Simulation summary

Q: What does PBEsol on HSE06 geometries give for Be on C's site next to a vacancy of C in C [Fd-3m] (charge -3, spin 1/2, about Cs symmetry) (remark: not a gapped ground state in this method)?
A: The total spin population on the Be atoms is 0.01 electrons and the total spin population on the C atoms is 0.99 electrons.

Q: What does r2SCAN on HSE06 geometries give for the (F_O–Be_Ga) defect complex in monoclinic Ga2O3 (+1 charge state, total spin 1/2, 4-coordinate Ga site (average Ga–O distance 1.84 Å) and 3-coordinate O site (average O–Ga distance 1.91 Å), approximate point group C1)?
A: The total spin population on the Be atoms is -0.01 electrons, the total spin population on the F atoms is 0.01 electrons, the total spin population on the Ga atoms is -0.02 electrons and the total spin population on the O atoms is 1.02 electrons.